Crystal; Functional; Remark; Result
single copper adatom on copper (111) with zirconium on a quarter of the top-layer lattice sites; r2SCAN+rVV10; "not checked against measurements; the added element's arrangement is assumed"; "adatom migration barrier for hopping in the most favorable direction 0.728 eV; exchange diffusion barrier with a surface atom 0.775 eV"
Cl⁻ production by DEA to gas-phase TeCl(NH2) with Te(NH2) as the neutral fragment; ωB97M-V//ωB97X-D3(BJ); not checked against measurements; thermochemical reaction threshold ΔE(0 K) -0.84 eV